Calculated properties

HSE06 on r²SCAN geometries run on low-density amorphous InGaZnO4 (4.75 g/cm³), Zn atom (bonded to 4 O; 2.60 Å from the defect) at interstitial H (charge +1; as a hydroxyl; nearest metals Zn at 2.6 Å, Zn at 2.6 Å and In at 3.1 Å) (remark: such values missed their lab check; a learned potential made the glass; the sign means little, as η is near 1) finished: ⁶⁷Zn NQCC (C_Q) = -15.5 MHz